DFT results

## bare m-HfO₂(001) surface, surface Hf atom (bonded to 6 O, and to O of the adsorbate; 1.2 Å below the adsorbate-free surface's top heavy atom) beside intact adsorbed CoCp(CO)2, coverage = 0.95/nm2
HSE06 ΔSCF on r2SCAN+rVV10 geometries results
remark: its lab check passed, but had no case like this; the surface is metastable, as it has a lower form; a bond of the surface opens; less sure, as electrons probably drifted into a level that the hole pulls down; less sure for a transition metal in a compound
Hf 4f7/2 chemical shift referenced to the substrate's own Hf 4f7/2 line: -0.10 eV